First-principles data

Lu₃Ru₂Pd (P4/mmm) | DFT (r2SCAN) | nearest neighbours (Lu–Ru) 2.83 Å | nearest neighbours (Lu–Pd) 2.95 Å
AgAlSnSe₄ (Imma) | DFT (r2SCAN) | nearest neighbours (Ag–Se) 2.57 Å | nearest neighbours (Al–Se) 2.59 Å | nearest neighbours (Sn–Se) 2.71 Å
Ra4RhCl4 (C2/m) | r²SCAN+rVV10 | nearest neighbours (Ra–Rh) 2.91 Å | nearest neighbours (Ra–Cl) 3.19 Å
LiHfPd₆ (P4/mmm) | DFT (r2SCAN) | nearest neighbours (Li–Pd) 2.76 Å | nearest neighbours (Pd–Pd) 2.77 Å | nearest neighbours (Hf–Pd) 2.78 Å
CaRh₂As₂ (I4/mmm) | DFT (r2SCAN) | nearest neighbours (Rh–As) 2.46 Å | nearest neighbours (Ca–As) 3.21 Å
ordered Cs₁.₅K₀.₅AgH₃ (P3̄m1) | r²SCAN+rVV10 | nearest neighbours (Ag–H) 1.77 Å | nearest neighbours (K–H) 2.68 Å | nearest neighbours (Cs–H) 2.96 Å
Sc₃VPt₁₂ (P4/mmm) | DFT (r2SCAN) | nearest neighbours (Pt–Pt) 2.74 Å | nearest neighbours (V–Pt) 2.74 Å | nearest neighbours (Sc–Pt) 2.79 Å
Ba₄Rh₃C₅ (C2/m) | DFT (r2SCAN) | nearest neighbours (C–C) 1.28 Å | nearest neighbours (Rh–C) 1.96 Å | nearest neighbours (Ba–C) 2.89 Å
Fr₃Sb₅O₉ (P31m) | r²SCAN+rVV10 | nearest neighbours (Sb–O) 1.88 Å | nearest neighbours (Fr–O) 3.01 Å
BaTe (P63/mmc) | r²SCAN+rVV10 | nearest neighbours (Ba–Te) 3.52 Å
Li₄PaNp₃Te₈ (R3̄m) | r²SCAN+rVV10 | nearest neighbours (Li–Te) 3.03 Å | nearest neighbours (Pa–Te) 3.12 Å | nearest neighbours (Np–Te) 3.14 Å
BaAm₂Si₂S₈ (Cc) | DFT (r2SCAN) | nearest neighbours (Si–S) 2.11 Å | nearest neighbours (Am–S) 2.77 Å | nearest neighbours (Ba–S) 3.05 Å
K₃PrDy₂S₆ (C2/m) | r²SCAN+rVV10 | nearest neighbours (Dy–S) 2.76 Å | nearest neighbours (Pr–S) 2.86 Å | nearest neighbours (K–S) 3.12 Å
Rb₃Ag(PO₄)₂ (P1̄) | DFT (r2SCAN) | nearest neighbours (P–O) 1.51 Å | nearest neighbours (Ag–O) 2.01 Å | nearest neighbours (Rb–O) 2.78 Å
SmRh₆Ge₄ (P6̄m2) | DFT (r2SCAN) | nearest neighbours (Rh–Ge) 2.46 Å | nearest neighbours (Sm–Ge) 3.11 Å
HfFe₅P₃ (P2₁/m) | DFT (r2SCAN) | nearest neighbours (Fe–P) 2.12 Å | nearest neighbours (Hf–P) 2.72 Å
K3Tl3ZrO8 (R-3m) | DFT (r2SCAN) | nearest neighbours (Zr–O) 2.13 Å | nearest neighbours (Tl–O) 2.27 Å | nearest neighbours (K–O) 2.73 Å
AgBiSeF₂ (Cmcm) | DFT (r2SCAN) | nearest neighbours (Bi–F) 2.35 Å | nearest neighbours (Ag–Se) 2.45 Å
SrMnInBr₅ (C2/c) | r²SCAN+U+rVV10 | nearest neighbours (Mn–Br) 2.52 Å | nearest neighbours (Sr–Br) 2.94 Å | nearest neighbours (In–Br) 3.07 Å
MgFeRu₂C (P4/mmm) | DFT (r2SCAN) | nearest neighbours (Fe–C) 1.91 Å | nearest neighbours (Ru–C) 2.03 Å | nearest neighbours (Mg–Ru) 2.79 Å
CrMn₆Ga₃ (P2₁/m) | DFT (r2SCAN) | nearest neighbours (Cr–Mn) 2.62 Å | nearest neighbours (Mn–Ga) 2.66 Å | nearest neighbours (Mn–Mn) 2.69 Å
Cs2NpF8 (I4/mmm) | r²SCAN+U | nearest neighbours (Np–F) 2.12 Å | nearest neighbours (Cs–F) 3.05 Å
Cs₂RbMoBr₆ (Fm3̄m) | r²SCAN+U+rVV10 | nearest neighbours (Mo–Br) 2.61 Å | nearest neighbours (Rb–Br) 3.15 Å | nearest neighbours (Cs–Br) 4.08 Å
HfNiPt (P4/nmm) | DFT (r2SCAN) | nearest neighbours (Ni–Pt) 2.56 Å | nearest neighbours (Hf–Pt) 2.69 Å